First-principles data

HfZrSnS2Se4 (Cm) | rev-vdW-DF2 | ΔE_mix vs. P3m1 Hf2SnS2Se4 and P3m1 Zr2SnS2Se4 0.283 meV per atom